[r²SCAN] SrTi2Nb2O6 (P4/mmm): V/N = 12.2 Å³ per atom